Computed values

HSE06 on r2SCAN geometries gives a Zn atom (bonded to 4 O and 1 H; to 3 O without the defect; 2.02 Å from the defect) at an O vacancy holding one H (charge +1; as H on metal; the missing O was bonded to 1 Ga and 2 Zn; nearest metals Zn at 1.9 Å, Zn at 2.1 Å, Ga at 2.1 Å, Zn at 2.8 Å and In at 3.3 Å) in InGaZnO4 in the amorphous state (remark: such values missed their lab check; a learned potential made the glass; includes a lasting rearrangement of the glass) a ⁶⁷Zn quadrupolar coupling constant C_Q of 18.1 MHz.